DFT results

As2TeS2 (No. 14); r2SCAN+rVV10; bulk modulus K 21 GPa
HfTeO4 (No. 33); r2SCAN; bulk modulus K 95 GPa
ScV7O19 (No. 148); r2SCAN; bulk modulus K 5 GPa
Y3InN (Pm-3m); r2SCAN; bulk modulus K 92 GPa
2H-BaMnO3 (P63/mmc); r2SCAN+U; bulk modulus K 93 GPa
La3Sc2AsS6 (No. 36); r2SCAN+rVV10; bulk modulus K 71 GPa
K2TlIn3O6 (No. 12); r2SCAN; bulk modulus K 103 GPa
CuGa3O5 (No. 11); r2SCAN+U+rVV10; bulk modulus K 180 GPa
SnRuTe (P21/c); r2SCAN+rVV10; bulk modulus K 116 GPa
Ba4TiBi4 (No. 137); r2SCAN+rVV10; bulk modulus K 31 GPa
Ni2IrPt2 (No. 10); r2SCAN; bulk modulus K 250 GPa
zinc dichloride (No. 164); r2SCAN+rVV10; bulk modulus K 28 GPa [experiment: ZnCl2 (phase not stated): bulk modulus 15.1 GPa (low-pressure phase)]